Simulation summary

Task: estimate the r2SCAN result for a Pt5PdCu6(001) slab [P2/m, #10] (6.5 Å film).
Answer: mean nearest-neighbor separation 2.616 Å, distance between the top and bottom atomic planes of the slab 4.347 Å and shortest nearest-neighbor distance 2.601 Å

Q: What does r2SCAN give for a Ti5AlSn2(101) slab [I4/mcm, #140] (11.5 Å film)?
A: The mean nearest-neighbor separation is 2.718 Å, the distance between the top and bottom atomic planes of the slab is 10.30 Å and the shortest nearest-neighbor distance is 2.605 Å.

Task: estimate the r2SCAN result for a Pd2B(010) slab [Pnnm, #58] (12.7 Å film).
Answer: mean nearest-neighbor separation 2.091 Å, distance between the top and bottom atomic planes of the slab 11.47 Å and shortest nearest-neighbor distance 2.055 Å

Task: estimate the PBEsol result for a (010)-cut slab of LaYIrGa (about 10 Å thick (on the ordered crystal's own axes), with Sn for the outermost Ga).
Answer: mean nearest-neighbor separation 2.724 Å, thickness d from the bottommost to the topmost atom 9.118 Å and distance from a substituent to the closest unsubstituted atom of the slab 2.664 Å

Task: estimate the HSE06+D3 result for a sheet of Zr3S3Se2Te [Cm] (2 layers).
Answer: mean nearest-neighbor separation 2.610 Å, thickness d from the bottommost to the topmost atom 9.976 Å and mean spacing of neighbouring layers 6.434 Å

Task: estimate the rVV10 result for a freestanding sheet of palladium selenite [C2/m, #12] (1 layer).
Answer: mean nearest-neighbor separation 1.808 Å, thickness d from the bottommost to the topmost atom 4.492 Å, a-axis length 6.485 Å and b lattice parameter 7.307 Å

Q: What does r2SCAN give for a La6RhCo2(11-20) slab [P-31m, #162] (13.9 Å film)?
A: The mean nearest-neighbor separation is 2.636 Å, the distance between the top and bottom atomic planes of the slab is 12.42 Å and the shortest nearest-neighbor distance is 2.287 Å.

Task: estimate the r2SCAN result for a CaHf2Ir2(100) slab [I4/mmm, #139] (8.8 Å film).
Answer: mean nearest-neighbor separation 2.671 Å and distance between the top and bottom atomic planes of the slab 6.648 Å